Simulation summary

Compound	Case	Functional	Remark	Result
aluminum nitride	Al-on-N antisite defect, charge +3, spin 1/2, about C1 symmetry, nucleus: N with 4 Al at 1.83 to 1.93 Å, 2.82 Å from the atom with the most spin	r2SCAN on HSE06 geometries	this charge is never the stable one; in a test radical the isotropic part was over 25% off the all-electron value	¹⁴N isotropic hyperfine coupling constant 19.6 MHz; nitrogen-14 anisotropic hyperfine parameter (A∥ − a)/2 2.76 MHz
Hf on Zn's site near the interface of amorphous HfO2 on amorphous InGaZn4O7	2.1 Å into the amorphous InGaZn4O7 from interface 1	HISS	one site in one model; shallow levels aren't counted	charge state stable throughout the band gap of amorphous InGaZn4O7 2 e